AgSSrTe2Y in Cmcm | GGA-PBEsol | polycrystalline shear wave velocity: 2.215 km/s | Θ_D (elastic): 245.4 K
NiPd3Al4Pb4 in P-43m | PET-OMat-S (machine-learned potential) | polycrystalline shear wave velocity: 1.366 km/s | Θ_D (elastic): 167.2 K
Cm3CdO4 in Pm-3m | HSE (remark: not the ground state) | polycrystalline shear wave velocity: 1.880 km/s | Θ_D (elastic): 252.2 K
In10N2As5PSb2 in Pm | PET-OMAD-S (machine-learned potential) | polycrystalline shear wave velocity: 1.891 km/s | Θ_D (elastic): 212.6 K
V16ON in Cmmm | PET-OMAD-S (machine-learned potential) | polycrystalline shear wave velocity: 2.991 km/s | Θ_D (elastic): 436.4 K
Al3Fe2Mn in P4/mmm | GGA-PBEsol | polycrystalline shear wave velocity: 4.151 km/s | Θ_D (elastic): 602.7 K
Fe4Co4Ni5 in I4/m | GGA-PBEsol | polycrystalline shear wave velocity: 3.296 km/s | Θ_D (elastic): 498.4 K
BeS2Se2Zn3 in Cmm2 | r²SCAN | polycrystalline shear wave velocity: 2.904 km/s | Θ_D (elastic): 356.9 K
Sc2SiZr6 in Immm | MACE-MPA-0 (machine-learned potential) | polycrystalline shear wave velocity: 2.420 km/s | Θ_D (elastic): 289.3 K
ordered Na0.25Li0.75H3Si2O6 in P1 | MACE-MPA-0 (machine-learned potential) | polycrystalline shear wave velocity: 3.525 km/s | Θ_D (elastic): 524.0 K
AsSc4SeTe3 in Cm | PET-OMAD-S (machine-learned potential) | polycrystalline shear wave velocity: 2.687 km/s | Θ_D (elastic): 304.1 K
Hf4In5Zn2 in P2/m | HSE | polycrystalline shear wave velocity: 2.433 km/s | Θ_D (elastic): 293.2 K